Calculated properties

| compound | symmetry | theory | result |
|---|---|---|---|
| Y2Pt4Al3Si | P-4m2 | r²SCAN | per-atom electron population of the occupied Y(4d) states 2.0; normalized first moment of the occupied Y 4d projected density of states about E_F -2.70 eV; per-atom electron population of the occupied Pt(5d) states 9.0; normalized first moment of the occupied Pt 5d projected density of states about E_F -4.22 eV; per-atom electron population of the occupied Al(3p) states 2.2; normalized first moment of the occupied Al 3p projected density of states about E_F -3.65 eV |
| HgMnTeO6 | P312 | r2SCAN+U | per-atom electron population of the occupied Hg(5d) states 9.9; DOS-weighted average of E − E_VBM over occupied Hg 5d states -4.47 eV; per-atom electron population of the occupied Mn(3d) states 4.8; DOS-weighted average of E − E_VBM over occupied Mn 3d states -3.85 eV; per-atom electron population of the occupied Te(5s) states 0.7; DOS-weighted average of E − E_VBM over occupied Te 5s states -9.62 eV |
| Mg2HfPd3 | Cmmm | r²SCAN | per-atom electron population of the occupied Hf(5d) states 3.0; normalized first moment of the occupied Hf 5d projected density of states about E_F -3.07 eV; per-atom electron population of the occupied Pd(4d) states 9.4; normalized first moment of the occupied Pd 4d projected density of states about E_F -3.64 eV |
| AgSb | P-1 | r²SCAN | per-atom electron population of the occupied Ag(4d) states 9.8; normalized first moment of the occupied Ag 4d projected density of states about E_F -4.95 eV; per-atom electron population of the occupied Sb(5s) states 1.8; normalized first moment of the occupied Sb 5s projected density of states about E_F -9.33 eV; per-atom electron population of the occupied Sb(5p) states 3.5; normalized first moment of the occupied Sb 5p projected density of states about E_F -3.13 eV |
| BiNiTaO6 | P42nm | r2SCAN+U | per-atom electron population of the occupied Bi(6s) states 1.0; DOS-weighted average of E − E_VBM over occupied Bi 6s states -9.15 eV; per-atom electron population of the occupied Bi(6p) states 1.0; DOS-weighted average of E − E_VBM over occupied Bi 6p states -4.54 eV; per-atom electron population of the occupied Ni(3d) states 8.2; DOS-weighted average of E − E_VBM over occupied Ni 3d states -2.20 eV |
| Y8SnAs3Te4 | R-3m | r2SCAN+rVV10 | per-atom electron population of the occupied Y(4d) states 2.1; per-atom electron population of the occupied Sn(5s) states 1.3; normalized first moment of the occupied Sn 5s projected density of states about E_F -7.73 eV; per-atom electron population of the occupied Sn(5p) states 3.2; normalized first moment of the occupied Sn 5p projected density of states about E_F -1.94 eV; per-atom electron population of the occupied As(4s) states 1.5 |
| Pd8GaAl2 | C2/m | r²SCAN | per-atom electron population of the occupied Al(3p) states 1.9; normalized first moment of the occupied Al 3p projected density of states about E_F -4.04 eV |
| Ho3Ru2Ge3 | Cmcm | r²SCAN | per-atom electron population of the occupied Ho(5d) states 2.1; normalized first moment of the occupied Ho 5d projected density of states about E_F -2.32 eV; per-atom electron population of the occupied Ru(4d) states 7.4; normalized first moment of the occupied Ru 4d projected density of states about E_F -2.20 eV; per-atom electron population of the occupied Ge(4s) states 1.3; normalized first moment of the occupied Ge 4s projected density of states about E_F -8.97 eV |
| La12Co7Al | R-3 | r²SCAN | per-atom electron population of the occupied La(5d) states 2.3; normalized first moment of the occupied La 5d projected density of states about E_F -1.56 eV; per-atom electron population of the occupied La(4f) states 0.2; normalized first moment of the occupied La 4f projected density of states about E_F -1.43 eV; per-atom electron population of the occupied Co(3d) states 7.9; normalized first moment of the occupied Co 3d projected density of states about E_F -1.69 eV |
| CaLaNi4 | F-43m | r²SCAN | per-atom electron population of the occupied La(5d) states 2.9; normalized first moment of the occupied La 5d projected density of states about E_F -2.51 eV; per-atom electron population of the occupied La(4f) states 0.3; normalized first moment of the occupied La 4f projected density of states about E_F -1.73 eV; per-atom electron population of the occupied Ni(3d) states 8.9; normalized first moment of the occupied Ni 3d projected density of states about E_F -1.72 eV |
| Y8PtIn3 | P63mc | r²SCAN | per-atom electron population of the occupied Y(4d) states 2.0; normalized first moment of the occupied Y 4d projected density of states about E_F -1.80 eV; per-atom electron population of the occupied Pt(5d) states 8.8; normalized first moment of the occupied Pt 5d projected density of states about E_F -3.94 eV; per-atom electron population of the occupied In(5s) states 1.2; normalized first moment of the occupied In 5s projected density of states about E_F -5.97 eV |
| SrHgAl2Br8 | R-3 | r2SCAN+rVV10 | per-atom electron population of the occupied Hg(5d) states 10; DOS-weighted average of E − E_VBM over occupied Hg 5d states -3.84 eV; per-atom electron population of the occupied Al(3p) states 1.5; per-atom electron population of the occupied Br(4p) states 5.5; DOS-weighted average of E − E_VBM over occupied Br 4p states -2.93 eV |
| Ba2MgIn4Al3 | P-4m2 | r²SCAN | per-atom electron population of the occupied Ba(5p) states 6.0; normalized first moment of the occupied Ba 5p projected density of states about E_F -13.86 eV; per-atom electron population of the occupied In(5s) states 1.2; normalized first moment of the occupied In 5s projected density of states about E_F -5.78 eV; per-atom electron population of the occupied In(5p) states 2.6; normalized first moment of the occupied In 5p projected density of states about E_F -2.49 eV |
| Na2CuNiF6 | P21/c | r2SCAN+U | per-atom electron population of the occupied Cu(3d) states 9.1; DOS-weighted average of E − E_VBM over occupied Cu 3d states -3.07 eV; per-atom electron population of the occupied Ni(3d) states 8.1; DOS-weighted average of E − E_VBM over occupied Ni 3d states -1.91 eV; per-atom electron population of the occupied F(2p) states 5.8; DOS-weighted average of E − E_VBM over occupied F 2p states -3.15 eV |
| NiFeIrO6 | P-31c | r2SCAN+U | per-atom electron population of the occupied O(2p) states 4.9; normalized first moment of the occupied O 2p projected density of states about E_F -3.59 eV |
| Zr3NiPt2ZnIn2 | Amm2 | r²SCAN | per-atom electron population of the occupied Zn(3d) states 9.9; normalized first moment of the occupied Zn 3d projected density of states about E_F -7.20 eV; per-atom electron population of the occupied In(5s) states 1.2; normalized first moment of the occupied In 5s projected density of states about E_F -6.25 eV; per-atom electron population of the occupied In(5p) states 2.5; normalized first moment of the occupied In 5p projected density of states about E_F -3.01 eV |
| Ba4BiAs2 | I-42d | r2SCAN+rVV10 | per-atom electron population of the occupied Ba(5p) states 6.0; normalized first moment of the occupied Ba 5p projected density of states about E_F -13.07 eV; per-atom electron population of the occupied Bi(6s) states 1.8; normalized first moment of the occupied Bi 6s projected density of states about E_F -9.40 eV; per-atom electron population of the occupied Bi(6p) states 4.7; normalized first moment of the occupied Bi 6p projected density of states about E_F -0.79 eV |
| Zr2IrIn | P4/mmm | r²SCAN | per-atom electron population of the occupied Zr(4d) states 3.1; normalized first moment of the occupied Zr 4d projected density of states about E_F -2.24 eV; per-atom electron population of the occupied Ir(5d) states 7.9; normalized first moment of the occupied Ir 5d projected density of states about E_F -3.36 eV; per-atom electron population of the occupied In(5s) states 1.1; normalized first moment of the occupied In 5s projected density of states about E_F -5.95 eV |
| RbK3Te2 | P-4m2 | r2SCAN+rVV10 | per-atom electron population of the occupied Rb(4p) states 6.0; DOS-weighted average of E − E_VBM over occupied Rb 4p states -10.69 eV; per-atom electron population of the occupied K(3p) states 6.0; DOS-weighted average of E − E_VBM over occupied K 3p states -13.52 eV; per-atom electron population of the occupied Te(5s) states 1.8; DOS-weighted average of E − E_VBM over occupied Te 5s states -8.67 eV |
| KPuTe4 | P4/nbm | r2SCAN+rVV10 | per-atom electron population of the occupied K(3p) states 6.0; DOS-weighted average of E − E_VBM over occupied K 3p states -14.01 eV; per-atom electron population of the occupied Pu(6d) states 2.3; per-atom electron population of the occupied Pu(5f) states 5.3; DOS-weighted average of E − E_VBM over occupied Pu 5f states -0.77 eV; per-atom electron population of the occupied Te(5s) states 1.7 |
| Na2GeTeO6 | P-31c | r²SCAN | per-atom electron population of the occupied Te(5p) states 1.3; DOS-weighted average of E − E_VBM over occupied Te 5p states -4.63 eV; per-atom electron population of the occupied O(2p) states 5.0; DOS-weighted average of E − E_VBM over occupied O 2p states -1.78 eV |
| Cs2RbAu3Sb2 | R-3m | r2SCAN+rVV10 | per-atom electron population of the occupied Cs(5p) states 6.0; DOS-weighted average of E − E_VBM over occupied Cs 5p states -9.09 eV; per-atom electron population of the occupied Rb(4p) states 6.0; DOS-weighted average of E − E_VBM over occupied Rb 4p states -12.35 eV; per-atom electron population of the occupied Au(5d) states 9.8; DOS-weighted average of E − E_VBM over occupied Au 5d states -3.39 eV |
| CaCu2Al4 | Pnma | r²SCAN | per-atom electron population of the occupied Cu(3d) states 9.7; normalized first moment of the occupied Cu 3d projected density of states about E_F -4.01 eV; per-atom electron population of the occupied Al(3p) states 2.5; normalized first moment of the occupied Al 3p projected density of states about E_F -3.47 eV |
| Ta6Mo5Si | Immm | r²SCAN | per-atom electron population of the occupied Ta(5d) states 3.9; normalized first moment of the occupied Ta 5d projected density of states about E_F -2.30 eV; per-atom electron population of the occupied Mo(4d) states 5.3; normalized first moment of the occupied Mo 4d projected density of states about E_F -2.16 eV; per-atom electron population of the occupied Si(3p) states 2.9; normalized first moment of the occupied Si 3p projected density of states about E_F -3.94 eV |
| La2Au3GaAl4 | P-4m2 | r²SCAN | per-atom electron population of the occupied La(5d) states 2.2; normalized first moment of the occupied La 5d projected density of states about E_F -2.23 eV; per-atom electron population of the occupied La(4f) states 0.1; normalized first moment of the occupied La 4f projected density of states about E_F -1.85 eV; per-atom electron population of the occupied Au(5d) states 9.5; normalized first moment of the occupied Au 5d projected density of states about E_F -5.47 eV |
| Pa2PuO7 | R-3m | r²SCAN | per-atom electron population of the occupied Pa(6d) states 1.5; DOS-weighted average of E − E_VBM over occupied Pa 6d states -3.85 eV; per-atom electron population of the occupied Pa(5f) states 1.4; DOS-weighted average of E − E_VBM over occupied Pa 5f states -2.35 eV; per-atom electron population of the occupied Pu(6d) states 1.3; DOS-weighted average of E − E_VBM over occupied Pu 6d states -4.04 eV |
| Sc3Au4Zn2 | Amm2 | r²SCAN | per-atom electron population of the occupied Sc(3d) states 1.9; normalized first moment of the occupied Sc 3d projected density of states about E_F -2.25 eV; per-atom electron population of the occupied Au(5d) states 9.6; normalized first moment of the occupied Au 5d projected density of states about E_F -5.16 eV; per-atom electron population of the occupied Zn(3d) states 10; normalized first moment of the occupied Zn 3d projected density of states about E_F -7.37 eV |
| YZnNpO6 | P-31c | r²SCAN | per-atom electron population of the occupied Y(4d) states 1.0; DOS-weighted average of E − E_VBM over occupied Y 4d states -2.69 eV; per-atom electron population of the occupied Zn(3d) states 9.9; DOS-weighted average of E − E_VBM over occupied Zn 3d states -4.45 eV; per-atom electron population of the occupied Np(6d) states 1.7; DOS-weighted average of E − E_VBM over occupied Np 6d states -3.72 eV |
| Ag2PtBr5 | Cmcm | r2SCAN+rVV10 | per-atom electron population of the occupied Ag(4d) states 9.9; normalized first moment of the occupied Ag 4d projected density of states about E_F -2.84 eV; per-atom electron population of the occupied Pt(5d) states 8.5; normalized first moment of the occupied Pt 5d projected density of states about E_F -3.52 eV; per-atom electron population of the occupied Br(4p) states 5.3; normalized first moment of the occupied Br 4p projected density of states about E_F -3.20 eV |
| WNi6Sb | Pmm2 | r²SCAN | per-atom electron population of the occupied Sb(5p) states 3.6; normalized first moment of the occupied Sb 5p projected density of states about E_F -5.52 eV |
| HgF2 | Fm-3m | r²SCAN | per-atom electron population of the occupied Hg(5d) states 9.9; DOS-weighted average of E − E_VBM over occupied Hg 5d states -3.28 eV; per-atom electron population of the occupied F(2p) states 5.7; DOS-weighted average of E − E_VBM over occupied F 2p states -2.13 eV |
| Sr2CaUS6 | P21/c | r2SCAN+rVV10 | per-atom electron population of the occupied U(6d) states 3.0; per-atom electron population of the occupied U(5f) states 2.8; DOS-weighted average of E − E_VBM over occupied U 5f states -1.09 eV; per-atom electron population of the occupied S(3p) states 4.8; DOS-weighted average of E − E_VBM over occupied S 3p states -1.48 eV |